{"compound": "NTiW", "space_group": "Cm", "method": "rSCAN", "average DOS within approximately ±0.2 eV of the Fermi level [states/eV per atom]": 0.344}
{"compound": "Al4CoNiPt2", "space_group": "Amm2", "method": "DFT (PBEsol)", "average DOS within approximately ±0.2 eV of the Fermi level [states/eV per atom]": 0.450, "modulus of rigidity (Hill average) [GPa]": 35.97, "VRH-averaged elastic modulus E [GPa]": 101.2}